First-principles data

Crystal & Space group & Case & Method & Remark & Result \\
\hline
cubic MgZn$_{3}$Se$_{4}$ & P$\bar{4}$3m, cubic & P on the Zn site, an ordered alloy & r²SCAN with HSE06 band edges & the host's gap may be too narrow & transition level above valence band (+1/0) 1.61 eV; transition level below conduction band (+1/0) 1.02 eV; transition level above valence band (0/-1) 2.15 eV; transition level below conduction band (0/-1) 0.49 eV \\
GaAs & - & Ir on the Ga site, in its lowest form at each charge & DD-r²SCAN & the spin is unsure & transition level above valence band (+1/0) 0.53 eV; pressure coefficient of the transition level's height above the valence band (+1/0) -3 meV/GPa; pressure coefficient of the transition level's depth below the conduction band (+1/0) 117 meV/GPa \\
alpha-CaF$_{2}$ & - & Nb on the Ca site & DD-RSH-CAM & less sure for a partly filled d or f shell; the host's gap may be too wide & transition level above valence band (0/-1) 12.21 eV; transition level below conduction band (0/-1) 1.13 eV \\
Nb on W's site beside Cl on S's site in free-standing monolayer 2H-WS2 & - & - & rev-vdW-DF2 & such values missed their lab check & transition level above valence band (0/-1) 2.17 eV; transition level below conduction band (0/-1) -0.30 eV; transition level relative to the vacuum level (0/-1) -3.76 eV \\
InP & - & vacancy–Cd defect pair (Vac$_{P}$–Cd$_{In}$), in its lowest form at each charge & DD-r²SCAN & - & transition level above valence band (+2/0) 0.43 eV; pressure coefficient of the transition level's height above the valence band (+2/0) -105 meV/GPa; pressure coefficient of the transition level's depth below the conduction band (+2/0) 193 meV/GPa \\
4H-SiC & P63mc & Al on Si's site next to a vacancy of C, in its lowest form at each charge & HSE06 hybrid DFT & the spin is unsure; not checked against measurements & transition level above valence band (0/-1) 2.43 eV; pressure coefficient of the transition level's height above the valence band (0/-1) -4 meV/GPa; pressure coefficient of the transition level's depth below the conduction band (0/-1) 6 meV/GPa \\
rutile SnO$_{2}$ & - & Zn–N defect pair (Zn$_{Sn}$–N$_{O}$), in its lowest form at each charge & DD-r²SCAN & not checked against measurements & transition level above valence band (+2/0) 2.72 eV; pressure coefficient of the transition level's height above the valence band (+2/0) -8 meV/GPa; pressure coefficient of the transition level's depth below the conduction band (+2/0) 61 meV/GPa \\
triclinic Ge$_{4}$Se$_{3}$S & P$\bar{1}$, triclinic & Sn on the Se site, an ordered alloy, on the 2i site with 3 Ge neighbours at a mean 2.57 Å & DD-RSH-CAM & a charge may not be stable & transition level above valence band (+4/+2) 0.30 eV; transition level below conduction band (+4/+2) 1.12 eV \\
cubic MgZn$_{7}$Se$_{8}$ & F$\bar{4}$3m, cubic & Sb on the Zn site, an ordered alloy, on the 4b site with 4 Se neighbours at a mean 2.47 Å & HSE06 hybrid DFT & a charge may not be stable; the host's gap may be too narrow & transition level above valence band (0/-1) 2.44 eV; transition level below conduction band (0/-1) 0.06 eV \\
cubic In$_{3}$AlAs$_{4}$ & P$\bar{4}$3m, cubic & Pd in an interstitial position, an ordered alloy & G0W0@r²SCAN + r²SCAN+rVV10 relaxation energies & a lower state may be missing; spin-orbit coupling matters here, and is left out; less sure for a partly filled d or f shell; not converged with the cell's size; not checked against measurements & transition level above valence band (+1/0) 0.19 eV \\
GaAl3P4 & P-43m & Be on Al's site, an ordered alloy & DD-RSH-CAM + a hydrogenic model with r²SCAN's band mass & this method missed its lab check & transition level above valence band (0/-1) 0.12 eV; transition level below conduction band (0/-1) 2.34 eV \\
monoclinic GaAl$_{7}$N$_{8}$ & Cm, monoclinic & Bi on the Al site, an ordered alloy, on the 4b site with 4 N neighbours at a mean 1.89 Å & r²SCAN with HSE06 band edges & spin-orbit coupling matters here, and is left out; the host's gap may be too narrow & transition level above valence band (+2/+1) 1.76 eV; transition level below conduction band (+2/+1) 3.47 eV; transition level above valence band (+1/0) 2.58 eV; transition level below conduction band (+1/0) 2.64 eV; transition level above valence band (0/-1) 4.84 eV; transition level below conduction band (0/-1) 0.39 eV \\
orthorhombic Si$_{2}$CN$_{4}$ & Aea2, orthorhombic & Rh on the C site & HSE06 hybrid DFT & less sure for a partly filled d or f shell; the host's gap may be too narrow & transition level above valence band (+1/0) 1.67 eV; transition level below conduction band (+1/0) 4.11 eV; transition level above valence band (0/-1) 2.90 eV; transition level below conduction band (0/-1) 2.88 eV; transition level above valence band (-1/-2) 3.88 eV; transition level below conduction band (-1/-2) 1.90 eV \\
beta-Ga$_{2}$O$_{3}$ & - & Si–Li defect pair (Si$_{Ga}$–Li$_{Ga}$), in its lowest form at each charge & r2SCAN meta-GGA & its two charges lie on unlike sites or axes; not checked against measurements & transition level above valence band (0/-1) 0.62 eV; pressure coefficient of the transition level's height above the valence band (0/-1) 11 meV/GPa; pressure coefficient of the transition level's depth below the conduction band (0/-1) 34 meV/GPa \\
tetragonal SrTiO3 & I4/mcm & Ir on Ti's site, net spin 2 μB at charge +1 and 1 μB at charge 0 & HSE06 hybrid DFT & depends on the cell's size; may include a distortion of the host itself & transition level above valence band (+1/0) 1.64 eV; transition level below conduction band (+1/0) 1.71 eV \\
AlN & - & vacancy–Ca defect pair (Vac$_{Al}$–Ca$_{Al}$), net spin 0 μB at charge 0 and 1 μB at charge -1 & HSE06 hybrid DFT & - & transition level above valence band (0/-1) 2.07 eV; transition level below conduction band (0/-1) 3.52 eV \\
lanthanum interstitial in amorphous Y$_{2}$Si$_{2}$O$_{7}$ & - & mean over cells' lowest sites & PBEsol on r²SCAN geometries & not checked against measurements; a learned potential made the glass & transition level above valence band (+3/+1) 2.86 eV \\
cubic CeO$_{2}$ & - & vanadium on the Ce site & DD-RSH-CAM & less sure for a partly filled d or f shell; r2SCAN misplaces the host's 4f levels; this method missed its lab check & transition level above valence band (+2/+1) 1.09 eV; transition level below conduction band (+2/+1) 4.05 eV; transition level above valence band (+1/-1) 3.06 eV; transition level below conduction band (+1/-1) 2.07 eV \\
wurtzite BeO & - & Li–Li defect pair (Li$_{Be}$–Li$_{Be}$), in its lowest form at each charge & DD-r²SCAN & not checked against measurements & transition level above valence band (+1/0) 1.38 eV; pressure coefficient of the transition level's height above the valence band (+1/0) -6 meV/GPa; pressure coefficient of the transition level's depth below the conduction band (+1/0) 57 meV/GPa \\
monoclinic InAl$_{7}$N$_{8}$ & Cm, monoclinic & Re on the Al site, an ordered alloy, on the 4b site with 4 N neighbours at a mean 1.90 Å & HSE06 hybrid DFT & spin-orbit coupling matters here, and is left out; less sure for a partly filled d or f shell; the host's gap may be too narrow & transition level above valence band (+3/+2) 0.66 eV; transition level below conduction band (+3/+2) 3.88 eV; transition level above valence band (+2/+1) 2.21 eV; transition level below conduction band (+2/+1) 2.33 eV; transition level above valence band (+1/0) 3.13 eV; transition level below conduction band (+1/0) 1.41 eV \\
indium interstitial in amorphous LaAlO$_{3}$ & - & mean over cells' lowest sites & HSE06 on r²SCAN geometries & not checked against measurements; a learned potential made the glass & transition level above valence band (+3/+1) 2.91 eV \\
YAl3N4 & Cm & Rh on Y's site, an ordered alloy & DD-RSH-CAM & less sure for a partly filled d or f shell; a charge may not be stable & transition level above valence band (-1/-2) 4.00 eV; transition level below conduction band (-1/-2) 0.26 eV \\
InGaZnO4 & P2/m & Mg on Zn's site next to N on O's site, with its cations ordered, on the O site with 2 Ga + 2 Zn neighbours at a mean 2.03 Å, net spin 1 μB at charge +2 and 0 μB at charge +1, in a metastable form at charge +2 & HISS & one charge is never the lowest (negative U); the pair isn't bound at some charges; this method missed its lab check & transition level above valence band (+2/+1) 1.66 eV; transition level below conduction band (+2/+1) 2.38 eV \\
HfZrO$_{4}$ & Pc, monoclinic & H–Ta defect pair (H$_{i}$–Ta$_{Hf}$), net spin 1 μB at charge +1 and 0 μB at charge 0, in a metastable form at charge +1 & HISS & one charge is never the lowest (negative U); this method missed its lab check & transition level above valence band (+1/0) 3.79 eV; transition level below conduction band (+1/0) 2.71 eV \\